Calculated properties

silver indium sulfide (AgInS2) (R3m), (11-20) facet | DFT-r2SCAN | surface energy 0.3 J/m2